Simulation summary

## bare Cu(111), surface Cu atom (bonded to 9 Cu, and to N of the adsorbate; 0.2 Å above the adsorbate-free surface's top heavy atom) beside intact adsorbed (3-aminopropyl)triethoxysilane, coverage 0.67 per nm²
r2SCAN ΔSCF on r2SCAN+rVV10 geometries results
remark: its lab check passed, but had no case like this
Cu 2p3/2 core-level binding energy (CLBE, Fermi-level reference, aligned to one measured peak): 932.52 eV
ΔBE(Cu 2p3/2) vs. the substrate peak: -0.28 eV
initial-state contribution to the Cu 2p3/2 core-level shift relative to the substrate peak: -0.21 eV
Cu 2p3/2 core-level shift from the substrate line (final-state part only): -0.07 eV